Calculations on the tin platinum selenide SnPt₄Se₁₀ (P3̄m1) with rSCAN yield a near-Fermi-level density of states (DOS, window half-width ≈ 0.4 eV) of 0.182 states/eV per atom.
With SCAN, we obtain for indium substituting for platinum in L10 CoPt (25% In) a near-Fermi-level density of states (DOS, window half-width ≈ 0.4 eV) of 0.605 states/eV per atom, a spin polarisation near the Fermi level of -53.51 %, a total spin magnetic moment of the cell of 8.588 Bohr magnetons and a largest local spin magnetic moment μ_spin of 2.089 Bohr magnetons.
Calculations on a neutral ruthenium-on-lanthanum antisite (3-fold site) in CaLa₂Ru intermetallic (C2/m) (24-atom cell) with HSE06 yield a near-Fermi-level density of states (DOS, window half-width ≈ 0.4 eV) of 0.654 states/eV per atom.
Calculations on phosphorus substituting for nitrogen (site 2 of 8) in tungsten molybdenum chromium nitride W₂Mo₅CrN₈ (P3m1) (12.5% P) with LDA yield a near-Fermi-level density of states (DOS, window half-width ≈ 0.4 eV) of 0.479 states/eV per atom.